Calculated properties

compound; space group; system; method; remark; result
VTiO4; P2_1/m, #11; -; LDA+U; doubtful; directionally averaged hole effective mass (harmonic mean) 4.767 m_0
TlHF2; C2/m; -; WC; doubtful; directionally averaged hole effective mass (harmonic mean) 3.085 m_0
PtSnTiS6; R3, #146; -; LDA; -; directionally averaged hole effective mass (harmonic mean) 1.000 m_0
Sc2Sb2Se3S3; Pm; -; BEEF-vdW; -; "directionally averaged hole effective mass (harmonic mean) 0.816 m_0; ΔH_mix relative to ScSbSe3 (P21/m) and ScSbS3 (P21/m) 9.642 meV atom⁻¹"
GaAl4As4Sb; Cm; -; r²SCAN; -; directionally averaged hole effective mass (harmonic mean) 0.275 m_0
In2Sb4S8ClF; Cm, #8; -; r2SCAN+D3(BJ); -; "directionally averaged hole effective mass (harmonic mean) 0.909 m_0; ΔH_mix relative to InSb2S4F (C2/m) and InSb2S4Cl (C2/m) 3.351 meV atom⁻¹"
CuSrBaAsO; Pm, #6; -; r²SCAN; -; "directionally averaged hole effective mass (harmonic mean) 0.371 m_0; Voigt–Reuss–Hill shear modulus 33.17 GPa; polycrystalline Young's modulus (Hill) 83.60 GPa; ΔH_mix relative to Ba2CuAsO (P21/m) and Sr2CuAsO (P21/m) 11.48 meV atom⁻¹; ν (Hill average) 0.260; speed of sound (longitudinal, polycrystalline) 4.311 km s⁻¹"
LaLuTa2N4O2; Fmm2; -; GGA-PBEsol; -; "directionally averaged hole effective mass (harmonic mean) 0.401 m_0; median of the energy distribution of optical transitions 4.352 eV"
LaH2Cl; R-3m; sheet, 2 layers; r2SCAN+D4; -; directionally averaged hole effective mass (harmonic mean) 0.346 m_0
Al2Ga5InAs8; C2, #5; -; HSE; -; "directionally averaged hole effective mass (harmonic mean) 0.163 m_0; ΔH_mix relative to In3AlAs4 (I-42m) and Ga3AlAs4 (I-42m) 7.283 meV atom⁻¹"
Zn2HgMgTe4; I-4, #82; -; LDA; -; directionally averaged hole effective mass (harmonic mean) 0.171 m_0
Sn2GeS2Se4; C2/m, #12; -; LDA; -; directionally averaged hole effective mass (harmonic mean) 0.503 m_0